Calculated properties

SrPdCuGe₂ (space group I4̄m2, No. 119), (100) facet, 8.6 Å film by r²SCAN+SOC → vacuum work function 3.90 eV
CoGa₂Al₆ (space group P6̄2m, No. 189), (101̄0) facet, 17.8 Å film by r²SCAN+rVV10 → vacuum work function 4.40 eV
RhNi2Te6 (space group P-31m), (10-10) surface, 17.5 Å film by HSE06 → vacuum work function 5.18 eV
Mg3IrCu2 (space group P-3m1), (10-10) surface, 7.6 Å film by r²SCAN+SOC → vacuum work function 3.43 eV
Nb2CrMn (space group Fm-3m), (110) surface, 8.6 Å film by MGGAC → vacuum work function 4.55 eV
YAg₈ (space group I4/mmm, No. 139), (100) facet, 8.8 Å film by r2SCAN → vacuum work function 4.30 eV
Sn3TeSe3 (space group P21/m), (100) surface, 8.8 Å film by SOGGA → vacuum work function 4.86 eV
Nb₄AuSiC₂ (space group P6̄m2, No. 187), (112̄0) facet, 7.9 Å film by PBEsol → vacuum work function 4.01 eV
Zr₃Cu₄Al₂ (space group C2/m, No. 12), (110) facet, 7.6 Å film by LDA → vacuum work function 4.44 eV
PtNb₂Te₆ (space group C2/m, No. 12), atomically thin sheet, 2 layers by vdW-DF-C09 → vacuum work function 4.76 eV
MnGeTe₃ (space group R3̄, No. 148), atomically thin sheet, 2 layers by HSE06 → vacuum work function 5.34 eV
TiRu₃P₂ (space group Pmc2₁, No. 26), (110) facet, 9.8 Å film by r²SCAN+D3(BJ)-ATM → vacuum work function 4.12 eV
HfCoSi (space group Pnma, No. 62), (010) facet, 9.5 Å film by r²SCAN+rVV10 → vacuum work function 4.53 eV
La₂Rh, (112̄0)-oriented film, about 8 Å thick by HSE06 → vacuum work function 2.91 eV
LaIrIn₂ (space group Cmcm, No. 63), (001) facet, 16.3 Å film by r²SCAN+SOC → vacuum work function 3.92 eV
Al₂BAs₃, (010)-oriented film, about 11 Å thick (on the ordered crystal's own axes), with Sb for the outermost As by PBEsol → vacuum work function 3.89 eV